Computed values

RPBE ΔSCF on r2SCAN+rVV10 geometries gives a surface Ru atom (bonded to 9 Ru, and to F of the adsorbate; 1.2 Å below the adsorbate-free surface's top heavy atom) beside intact adsorbed CF2 on (2×2)-O/Ru(0001) (0.25 ML, hcp hollow) (surface coverage 0.99 nm⁻²) (remark: its lab check passed, but had no case like this; at best metastable, as a reacted form is lower) a core-level Ru 3d5/2 binding energy (from the Fermi level, calibrated to one measured line) of 279.58 eV and a core-level Ru 3d5/2 binding-energy shift (relative to the substrate's own line) of -0.41 eV.